low-density non-crystalline InGaZnO4 (mass density 5.53 g/cm³), In atom (bonded to 5 O; 3.64 Å from the defect) at an O vacancy holding one H (charge +1; as H on metal; the missing O was bonded to 1 In and 2 Ga; nearest metals Ga at 1.8 Å, Ga at 1.8 Å, In at 2.2 Å, Zn at 3.4 Å and In at 3.4 Å)
functional: LAK on r2SCAN geometries
remark: such values missed their lab check, which had only other elements; a learned potential made the glass; the sign means little, as η is near 1
quadrupole coupling C_Q of ¹¹⁵In: -190 MHz